formula  symmetry  theory  remark  result
K4SbNbO6  P3  r2SCAN  -  volume per atom 17 A^3/atom
barium strontium vanadium oxide (BaSr$_2$V$_6$O$_{18}$)  #21  r2SCAN  -  net magnetization 0.0 μB per atom
Fe6Co2PtNi3  Pm  SevenNet-0 (machine-learned potential)  without LO-TO splitting  highest Γ-point phonon frequency 263 cm^-1
Ta$_2$SnCGe$_2$  #119  RPBE  -  formation energy per atom 0.3 eV atom⁻¹